Computed values

compound  space group  system  method  total energy per atom referenced to zero strain [meV per atom]  average in-plane normal stress (+ tensile, − compressive) [GPa]
Mo2 S1 Se7 W2  Cm  +1.5% biaxial strain in the (100) plane  CHGNet 0.3.0+D3(BJ) (machine-learned potential)  6.200  3.193
cubic lanthanum aluminum oxide  -  +2.4% biaxial strain in the (111) plane, other dimensions held  MACE-MPA-0 (machine-learned potential)  18.75  10.71